DFT results

Compound & Space group & Theory & Result \\
\hline
Cu1 Rh2 Sr3 & R-3c & DFT-r2SCAN & shortest Rh–Cu bond length 2.44 Å; shortest Sr–Rh bond length 3.10 Å \\
Ni3 Si5 Zr2 & Ibam & DFT-r2SCAN & shortest Ni–Si bond length 2.18 Å; shortest Zr–Si bond length 2.73 Å \\
Ba4 Ca5 Sr1 & P4/mmm & DFT-r2SCAN & shortest Sr–Ca bond length 4.01 Å; shortest Ba–Ca bond length 4.13 Å \\
Ag2SbAsS4 & Imma & DFT-r2SCAN & shortest As–S bond length 2.64 Å; shortest Ag–S bond length 2.70 Å; shortest Sb–S bond length 2.73 Å \\